With vdW-DF-C09, we obtain for trigonal NbTaSrBa3O9 (#156) (remark: doubtful: it includes the strain energy of another functional's geometry) a Ba3SrNb2O9–Ba3SrTa2O9 mixing energy (P-3m1 endmembers as reference) of 0.045 meV per atom.